Simulation summary

* CaSc5V3 [P63/mcm]: r²SCAN heat of formation 0.20 eV per atom
* BaAg [Cmcm, no. 63]: r²SCAN heat of formation -0.26 eV per atom
* CaVC [Cmcm, no. 63], spin-unpolarized: r²SCAN heat of formation -0.33 eV per atom
* BiRhO4 [I41md]: r²SCAN heat of formation -0.93 eV per atom
* V5O6 [P3_112, no. 151]: r²SCAN heat of formation -2.46 eV per atom
* YIn3O6 [P1, no. 1]: r²SCAN heat of formation -2.34 eV per atom
* Sr4Bi2Te [I-42d, no. 122]: optB86b-vdW heat of formation -1.24 eV per atom
* SrZnAl2S5 [C2/m, no. 12]: r²SCAN heat of formation -1.43 eV per atom
* CuRh2O4 [I4_1/amd, no. 141]: HSE heat of formation -0.85 eV per atom
* Sr2AlSbO5 [Pca2_1, no. 29]: r²SCAN heat of formation -2.75 eV per atom
* Nb4Fe5Ge3 [C2/m, no. 12]: r²SCAN heat of formation -0.26 eV per atom
* Au2HfS3 [P1, no. 1]: r2SCAN+rVV10 heat of formation -0.89 eV per atom
* YAl3Se6 [P21/c]: r2SCAN+rVV10 heat of formation -1.29 eV per atom
* BaV2O2F8 [P6, no. 168], spin-unpolarized: HSE heat of formation -3.15 eV per atom
* ZnGeF4 [R-3m, no. 166]: r²SCAN heat of formation -2.32 eV per atom
* YCoTiI7 [P-1, no. 2]: r2SCAN+U+rVV10 heat of formation -1.02 eV per atom
* KGaH4 [Pnma, no. 62]: r²SCAN heat of formation -0.26 eV per atom
* CsNa2YBi2 [Pbcm, no. 57]: r²SCAN heat of formation -0.72 eV per atom
* Ni2InSb3 [P1, no. 1]: r2SCAN+rVV10 heat of formation -0.19 eV per atom
* Mn2Sc2Se5 [R3m]: r2SCAN+rVV10 heat of formation -1.49 eV per atom
* BaY3InSi2 [Pmmn]: r²SCAN heat of formation -0.70 eV per atom
* Mo3Mn [P4/mmm, no. 123]: r²SCAN heat of formation 0.12 eV per atom
* Cu2FeGaTe4 [I-42m, no. 121]: r2SCAN+rVV10 heat of formation -0.17 eV per atom
* Ti4Mn [R-3c, no. 167]: r²SCAN heat of formation 0.02 eV per atom